Crystal	Symmetry	Case	Theory	Result
CuZn3InS5	C2221	-	r²SCAN+rVV10	formation energy -0.83 eV/atom
β-YPS	C2/m	-	DFT-HSE06	complexity factor of the holes in HSE06 1.8; hole mass in HSE06, in the lightest direction 1.85 mₑ; hole mass in HSE06, in the heaviest direction 4.34 mₑ; least vertical distance from the holes' band to the next, near its edge, in HSE06 0.07 eV; assured complexity factor of the holes in HSE06 1.1; assured density-of-states mass of the holes in HSE06 2.61 mₑ
Be3 Fe1	Pm-3m	-	DFT-r2SCAN	largest atomic moment 1.85 μB; magnetisation 0.59 T; size of the spin polarisation at Fermi level 57 %; lead of parallel spins over the best other order 184 meV per magnetic atom
stannite CuZn₂GaS₄	-	(001) facet	DFT-r2SCAN	surface energy 0.77 J/m2